RPBE ΔSCF on r²SCAN+rVV10 geometries run on gaseous trisilylamine (SiH3(NSi2H6)), Si atom (bonded to 3 H and N; one of 3 alike), isolated molecule finished: vacuum-referenced Si 2p3/2 core-level binding energy calibrated against one experimental peak = 107.08 eV, silicon 2p3/2 core-electron binding energy shift (ΔCEBE) from Si bonded to 4 H in gaseous SiH4 = -0.02 eV
HSE06 run on wurtzite ZnO (P63mc), Al on Zn's site next to a vacancy of Zn, charge +1, spin 1, about Cs symmetry, nucleus: O with 3 Zn at 1.89 to 1.91 Å, 3.47 Å from the atom with the most spin finished: smallest-magnitude principal value of the ¹⁷O hyperfine tensor = -0.43 MHz, ¹⁷O HFC principal value A_ii (second largest in magnitude) = -1.33 MHz, principal component of A(¹⁷O) with the largest absolute value = -12.0 MHz, core spin-polarisation contribution to A_iso(¹⁷O) = 3.49 MHz
r²SCAN+rVV10 run on clean α-Al2O3(0001) surface, C atom (in CH3; bonded to 3 H, and to Al of the surface) of reacted SiMe3(OMe) (split into C3H9OSi (on Al and O) and CH3 (on Al)), coverage 0.73 per nm² (remark: other products may be lower) finished: shortest C-H bond distance = 1.09 Å, longest C-H bond distance = 1.10 Å, C(adsorbate)-Al(surface) bond distance = 1.97 Å, vertical distance above the highest heavy atom of the adsorbate-free surface = 2.6 Å
r2SCAN run on melt-quenched amorphous InGaZnO4 (quench rate 270 K/ps), O atom (bonded to 3 In and 1 Zn; 3.55 Å from the defect) at an O vacancy holding two H (charge +2; as one H on metal and a hydroxyl; the missing O was bonded to 2 In and 2 Zn; nearest metals Zn at 1.7 Å, Zn at 1.9 Å, In at 2.9 Å, In at 3.4 Å and Ga at 3.5 Å) (remark: not checked against measurements; a learned potential made the glass; includes a lasting rearrangement of the glass; without the cell's charged background, about 0.2 eV higher per unit of positive charge; with the core hole its sign may differ) finished: O 1s XPS binding energy shift (initial-state approximation) referenced to the mean of all O sites in the defect-free film = 0.36 eV, initial-state O 1s core-level shift (CLS) from the same atom's binding energy in the pristine structure = -0.28 eV